[DFT-PBEsol] silver cadmium chloride AgCdCl3 (No. 12): mean distance from Cl to its 3 nearest neighbours = 2.583 Å